Computed values

HISS gives oxygen vacancy in amorphous In–Ga–O (In:Ga = 1:1) (32 sites able to capture electrons sampled, E_F − E_CBM = 0) (remark: a learned potential made the glass; not checked against measurements) a share of sites whose stable charge is +2 of 56 % and a share of sites whose stable charge is 0 of 44 %.